Simulation summary

compound	space group	system	method	remark	result
4H-SiC	No. 186	ε_biax = +2% in the (11-20) plane	GFN1-xTB (tight binding)	-	E_strain 12.48 meV per atom; mean in-plane stress σ∥ (positive = tensile) 8.659 GPa
tetragonal BaSrIrO4	No. 107	-	GGA-PBE	doubtful: it includes the strain energy of another functional's geometry	formation energy from the elements -1.87 eV atom⁻¹
tetragonal IrPtSi4	No. 123	under +1.5% shear between [100] and [001]	GGA-PBE	-	near-Fermi-level density of states (DOS, window half-width ≈ 0.2 eV) 0.203 states/eV per atom; E_strain 0.453 meV per atom; τ 0.763 GPa
cubic CsKAgAuCl6	No. 216	-	PET-OMAD-S (machine-learned potential)	without LO-TO splitting	top zone-centre optical mode 276 1/cm